Computed values

rock-salt SnTe (Fm-3m, #225), (001) face, 9.6 Å film; HSEsol; ionization energy 4.51 eV